Simulation summary

MgZrAu (P4/nmm)
functional: EAM (force field)
softest optical mode frequency at q = 0 (negative if unstable): 60.70 cm^-1

Y-Lu-In-Al compound YLuIn2Al4 (P4/mmm)
functional: HSE
electronic density of states near the Fermi level (within about 0.2 eV): 0.327 states/eV per atom
G_Hill: 53.32 GPa
Young's modulus (Voigt–Reuss–Hill average): 128.2 GPa
c11: 141.3 GPa
c12: 36.07 GPa
c13: 36.63 GPa

Y-Co-In compound Y3Co2In3 (P-62m)
functional: HSE
calculated Eg: 0.0 eV

SnGe2C3Si2 (P1), +2.4% biaxial strain in the (001) plane
functional: HSE
calculated direct gap Eg,dir: 0.533 eV
energy difference ΔE with respect to the unstrained lattice: 13.46 meV atom⁻¹
direction-averaged in-plane stress σip (positive for tension): 6.176 GPa